Calculated properties

We ran rev-vdW-DF2 with spin-orbit coupling on a bilayer of PtSSe (Se-Pt-S from the bottom) on H-MoTe2 in AbA BcA stacking (sites lettered from the bottom, anions in capitals, strained to a common lattice) (remark: not checked against measurements) and found that its VB maximum position w.r.t. the vacuum above the slab (at 0.20 of the Γ→K segment) is -5.975 eV, its proportion of the valence-band-edge state localised in layer 1 from the bottom is 62 %, its proportion of the valence-band-edge state localised in layer 2 from the bottom is 38 %, its conduction band edge at a fraction 0.73 of the path from Γ to K with respect to the vacuum level above the slab is -5.104 eV, its wavefunction weight on layer 1 from the bottom at the conduction band edge E_c is 21 % and its wavefunction weight on layer 2 from the bottom at the conduction band edge E_c is 79 %.
When a parallel bilayer of GaSe-type AlS on GaS in AbbA BccB stacking (sites lettered from the bottom, anions in capitals, strained to a common lattice) is calculated with rev-vdW-DF2 with spin-orbit coupling (remark: not checked against measurements), the VB maximum position w.r.t. the vacuum above the slab (at 0.20 of the Γ→K segment) is -6.163 eV, the proportion of the valence-band-edge state localised in layer 1 from the bottom is 55 %, the proportion of the valence-band-edge state localised in layer 2 from the bottom is 45 %, the CBM at M vs. vacuum (top surface) is -4.333 eV, the wavefunction weight on layer 1 from the bottom at the conduction band edge E_c is 9 % and the wavefunction weight on layer 2 from the bottom at the conduction band edge E_c is 91 %.